amorphous InGaZnO4 (a-InGaZnO4), O atom (bonded to 1 In, 2 Ga and 1 Zn; 3.70 Å from the defect) at an O vacancy (charge +2; the missing O was bonded to 2 In and 2 Zn; nearest metals Zn at 2.2 Å, In at 2.3 Å, In at 2.4 Å, Zn at 2.5 Å and Zn at 3.4 Å) by r2SCAN (remark: not checked against measurements; a learned potential made the glass; without the cell's charged background, about 0.2 eV higher per unit of positive charge; with the core hole its sign may differ) → O 1s XPS binding energy shift (initial-state approximation) referenced to the mean of all O sites in the defect-free film -0.08 eV, ΔEB(O 1s, initial state) with respect to the same site in the defect-free cell 0.10 eV